compound	space group	system	functional	remark	surface energy γ [J/m^2]
SrO3	Aea2	(100) surface, 8.8 Å film	HSE12	doubtful: it includes the strain energy of another functional's geometry	0.49
Ba3Mg2	P4/mmm	(101) surface, 12.6 Å film	DFT (PBEsol)	-	0.50
(110) IrRhZnGa surface	F-43m	4.2 Å thick film	HSE12	doubtful: it includes the strain energy of another functional's geometry	2.09
(10-10) Pd2Ag7 surface	P-31m	17.0 Å thick film	EAM (force field)	-	1.25